DFT results

- hydrogen-terminated germanium (100) (2×1, one hydrogen per dimer atom) compared to amorphous SiO₂ with 4.1 OH groups per square nanometer, initial uptake of AsH3 with no inhibitor, gas-phase precursor at a pressure of 10 Pa: transition-state theory on HSE06-D3(BJ)//r2SCAN+rVV10 (no better than guessing on published processes) (remark: r2SCAN+rVV10 missed its lab check on sticking probabilities; first steps on ideal surfaces, not a film's selectivity; one patch of a glass that a learned potential made; the limits are for a further step that takes 1 s or no time; the slab has a lower form; this approach missed its lab check on selectivity; uptake on H-terminated Ge may be too low) lower bound of the common logarithm of the H-terminated Ge to SiO₂ uptake-rate ratio at T = 400 °C 1.2, lower bound of the common logarithm of the H-terminated Ge to SiO₂ uptake-rate ratio at T = 500 °C 1.1, lower bound of the common logarithm of the H-terminated Ge to SiO₂ uptake-rate ratio at T = 600 °C 1.0, upper limit of log10 selectivity (ratio of uptake rates) for H-terminated Ge over SiO₂ at 400 °C 5.7, upper limit of log10 selectivity (ratio of uptake rates) for H-terminated Ge over SiO₂ at 500 °C 5.0, upper limit of log10 selectivity (ratio of uptake rates) for H-terminated Ge over SiO₂ at 600 °C 4.5